Calculated properties

Compound & Theory & Remark & Result \\
\hline
Rh(CH$_{2}$CHCH$_{2}$)$_{2}$* → Rh(CH$_{2}$CHCH$_{2}$)* + CH$_{2}$CHCH$_{2}$* on Rh(211) & harmonic transition-state theory on rev-vdW-DF2 & this method missed its lab check on barriers & 200 °C forward rate constant, log10(k/s⁻¹) 12.9; 300 °C forward rate constant, log10(k/s⁻¹) 12.9; 400 °C forward rate constant, log10(k/s⁻¹) 13.0; log10 k$_{b}$ (s⁻¹ per site, unit coverages) at 300 °C 7.3 \\
MoF_ads → Mo_ads + F_ads on the (110) surface of molybdenum & harmonic transition-state theory on RPBE//rev-vdW-DF2 & - & 200 °C forward rate constant, log10(k/s⁻¹) 5.0; 300 °C forward rate constant, log10(k/s⁻¹) 6.3; 400 °C forward rate constant, log10(k/s⁻¹) 7.3; log10 k$_{b}$ (s⁻¹ per site, unit coverages) at 300 °C 10.3 \\
Ir(CO)$_{4}$* → Ir(CO)$_{3}$* + CO* on Ir(111) & harmonic transition-state theory on rev-vdW-DF2 & this method missed its lab check on barriers; a ligand is bound by another atom than usual & 200 °C forward rate constant, log10(k/s⁻¹) 12.2; 300 °C forward rate constant, log10(k/s⁻¹) 12.4; 400 °C forward rate constant, log10(k/s⁻¹) 12.5 \\
dissociation of adsorbed CH$_{3}$C(C)CH into adsorbed CH$_{2}$C(C)CH and H on Ru(10$\bar{1}$5) & harmonic transition-state theory on RPBE//rev-vdW-DF2 & - & 200 °C forward rate constant, log10(k/s⁻¹) 3.8; 300 °C forward rate constant, log10(k/s⁻¹) 5.3; 400 °C forward rate constant, log10(k/s⁻¹) 6.4; log10 k$_{b}$ (s⁻¹ per site, unit coverages) at 300 °C 8.2 \\